Simulation summary

Q: What does r2SCAN-D4//ωB97X-D3(BJ) give for gaseous ZrCl4(py) (name: tetrachloro(pyridine)zirconium) (remark: not checked against measurements)?
A: The vertical ionization energy is 9.65 eV, the adiabatic ionization energy is 9.29 eV, the vertical electron affinity is 1.26 eV, the adiabatic electron affinity is 1.66 eV and the anion vertical detachment energy is 2.33 eV.